Computed values

formula & system & functional & minimum Sn–Ir separation [angstrom] & Bader charge q$_{B}$ of the Sn impurity [e] & grain boundary expansion relative to the clean boundary, measured along the boundary normal [angstrom] \\
\hline
fcc Ir Σ7(321)[-111] symmetric tilt GB with Sn solute & taking the place of iridium atoms, 1.21 solute atoms per square nanometre & DFT-r2SCAN & 2.57 & 1.14 & 0.06 \\